DFT results

Within r2SCAN, LiSr3IrO6(001) surface [C2/c, No. 15] (terminated by Sr over O, from the bulk band edges) is found to have an electron affinity χ of 2.21 eV. cesium tetrabromomanganate(100) surface [Pnma, No. 62] (terminated by Cs over Br and Cs, from the bulk band edges) was studied in HSE06, where its electron affinity χ equals 0.90 eV.